Calculated properties

Compound; Space group; Theory; Remark; Magnetic moment per atom [Bohr magnetons per atom]
TiPt5Zn2; P4/mmm; DFT-r2SCAN; -; 0.00
CuCo2AuO4; R-3m; r²SCAN+U; -; 0.00
orthorhombic sodium ditungstate (Na2W2O7); Cmce, orthorhombic; DFT-r2SCAN; -; 0.00
monoclinic Pd4Na8TeS7; Cm, monoclinic; rev-vdW-DF2; -; 0.00
cubic SnAlTa6; Pm-3, cubic; DFT-r2SCAN; -; 0.00
tetragonal Sn2Nb5Ti; P-4m2, tetragonal; DFT-r2SCAN; -; 0.00
cubic thulium antimonide (TmSb); Fm-3m, cubic; r²SCAN+rVV10; 4f moments left out; 0.00
trigonal ScCuS2; P3m1, trigonal; DFT-r2SCAN; -; 0.00
AcN; R3m; optB86b-vdW; -; 0.00
Ti2SnO6; P-31m; DFT-r2SCAN; -; 0.00
Ti3Bi; Pm-3n; DFT-r2SCAN; -; 0.66
tetragonal Cu2Nb3Hf2; P4/nmm, tetragonal; DFT-r2SCAN; -; 0.00
Be4Si2PN7; C2; DFT-r2SCAN; -; 0.00
rhombohedral CuBiTe2; R3m, rhombohedral; DFT-r2SCAN; -; 0.00
Cs2HfWB2O9; Pna21; DFT-r2SCAN; -; 0.00
monoclinic Cu7La8O19; C2/c, monoclinic; r²SCAN+U; -; 0.00